formula & system & method & remark & result \\
\hline
O interstitial in amorphous InGaZnO$_{4}$ (cooling rate 270 K/ps) & at a site where it rests at charge 0 as a peroxide ion, with O bonded to Zn at 2.00 Å, In at 2.07 Å, Ga at 2.30 Å, and O bonded to Ga at 1.95 Å, In at 2.31 Å, In at 2.56 Å & HISS & a learned potential made the glass; not checked against measurements, and a related check on crystals missed; a single hole may be bound too weakly; one site in one model; includes a lasting rearrangement of the glass & effective U of the defect -0.52 eV \\
interstitial C near the interface of SiO2 on the polar faces of 4H-SiC & 1.0 Å into the amorphous SiO2 from interface 1, the Si face, (0001), of 4H-SiC against SiO2, bonded to 1 H + 1 O + 1 Si at charge +2, bonded to 1 O + 3 Si at charge -2 & HISS & one site in one model; includes a wider rearrangement of the stack; the defect moves or rebonds away from this site; the same calculation in HSE06 missed its lab check & effective correlation energy U_eff at charge state 0 4.45 eV; effective correlation energy U_eff at charge state -1 -0.30 eV \\
Si vacancy near the interface of SiO2 on Si(001) under 1.5% biaxial compression & 2.1 Å into the Si from interface 1, at a site bonded to 4 Si & HISS & one site in one model; the same calculation in HSE06 missed its lab check & effective correlation energy U_eff at charge state 0 0.25 eV; effective correlation energy U_eff at charge state -1 0.41 eV \\